crystal, symmetry, system, functional, remark, result
gas-phase dissociative electron attachment e⁻ + SiMe3(SH) → SiMe2(SH)⁻ + CH3, -, -, PBE0-D3(BJ)//ωB97X-D3(BJ), not checked against measurements, 0 K thermochemical threshold energy 2.46 eV
N occupying the oxygen site in a-InGaZnO4 cooled from the melt at 270 K/ps, -, "fourfold O site in the pristine host, with Ga at 1.84 Å, Zn at 2.05 and 2.18 Å, and In at 2.14 Å", r²SCAN, "a learned potential made the glass; not checked against measurements, and a related check on crystals missed; the RPA puts such levels lower in energy; one site in one model", Ec − ε(+1/-1) 1.06 eV
gas-phase reaction BCl2(NEtMe) → BCl(NEtMe) + Cl, -, -, ωB97M-V//PBE0-D3(BJ), not checked against measurements, ΔH_diss(298 K) of the bond 511.8 kJ mol⁻¹; reaction free energy at 298 K and 1 bar 469 kJ mol⁻¹; reaction free energy at 500 K and 1 bar 439 kJ mol⁻¹; reaction free energy at 700 K and 1 bar 410 kJ mol⁻¹
bare W(110) surface, -, "surface W atom (bonded to 10 W, and to 2 C and Hf of the adsorbate; 0.1 Å above the adsorbate-free surface's top heavy atom) beside reacted HfCp2Me2 (split into C10H10Hf (on W) and 2 × CH3 (on W)), coverage = 0.88/nm2", PBEsol ΔSCF on r2SCAN+rVV10 geometries, "its lab check passed, but had no case like this; other products may be lower", "W 4f7/2 core-level binding energy (CLBE, Fermi-level reference, aligned to one measured peak) 31.31 eV; W 4f7/2 BE shift from the substrate signal -0.08 eV"
alpha-TeO2, P41212, Cr on Te's site, r2SCAN with HSE06 band edges, this method missed its lab check, maximum stable charge state 2 e; minimum stable charge state -2 e
C54 TiSi2(001)/Ti-terminated TiN(111) coincidence interface containing interstitial O, -, "most stable site, one solute atom per 1.38 nm², matched at 7:19 surface cells, rotated by 4.2°, TiN strained by -3.1% and -3.6%, with a the shortest axis and c the longest", r²SCAN, "an idealized interface, with no sites tried inside the TiN; may not be fully relaxed; the host has moments that may be an artifact; the interface was relaxed in a higher electronic state", shortest O-Ti distance from the solute 1.93 Å; shortest O-Si distance from the solute 2.29 Å; Bader charge of solute O -1.37 e; Hirshfeld-partitioned magnetic moment of solute O 0.00 μB; atomic volume of the O solute (Voronoi) 9.9 Å3
single substitutional I impurity in the surface plane of Ti(0001), -, I shifts off the site during geometry optimization, rev-vdW-DF2, "this method missed its lab check on pure metals; magnetic, but relaxed without spin; metastable, as a structure with a displaced host atom lies lower; reference state: magnetic, but relaxed without spin", segregation energy E_seg with respect to the same type of site at a depth of 4.5 Å (negative if this site is favoured) -2.57 eV
aqueous equilibrium [Ta(O2)(OH)4(H2O)]⁻ + H2O2 ⇌ [Ta(O2)2(OH)2(H2O)]⁻ + 2 H2O, -, "ligand, in any protonation state: peroxide", ωB97M-V/C-PCM//B3LYP-D4 with no outer waters, "not checked against measurements, and ωB97M-V/SMD's mean absolute error on binding constants is 8.1 log units", log K at 25 °C 6.0
non-crystalline In–Ga–Zn oxide with [In]:[Ga]:[Zn] = 4:1:1, -, "O atom (bonded to 4 In; 2.74 Å from the defect) at an O vacancy (charge 0; the missing O was bonded to 4 In; nearest metals In at 1.6 Å, In at 2.0 Å, In at 2.2 Å, In at 2.6 Å and Ga at 3.7 Å)", r²SCAN, not checked against measurements; a learned potential made the glass; it may ionize in a larger cell; with the core hole its sign may differ, O 1s BE shift (initial state only) vs. mean O BE of the defect-free film -0.24 eV; change in the atom's initial-state O 1s binding energy on introducing the defect 0.18 eV
a 5-layer stack of BN in Ab Ba Cb Ba Ab stacking, -, "sites lettered from the bottom, anions in capitals", rev-vdW-DF2, not checked against measurements, "lattice const. (fixed to the 1L value) 2.509 Å; interlayer binding energy per interface 21.23 meV Å⁻²; potential step (top vacuum minus bottom vacuum) 0.0 mV; P_2D (out of plane, positive upward) 0.000 pC/m"
gas-phase dissociative ionization e⁻ + CH2NHMe → NHMe + CH2⁺ + 2 e⁻, -, parent molecule: methylaminomethyl radical, r2SCAN-D4//ωB97X-D3(BJ), not checked against measurements, 0 K thermochemical threshold energy 14.59 eV
F⁻-induced Si–O scission of Si(NH2)(OH)2-OSiH3 (SiON cluster model) in water, -, "extra explicit waters: 3, etchant: 1 M, mechanism: associative", r2SCAN-D4/SMD//B3LYP-D4, this method missed its lab check; the change with temperature is unreliable, per-bond log10 TST rate (rate in s⁻¹) for 1 M etchant at T = 80 °C 3.7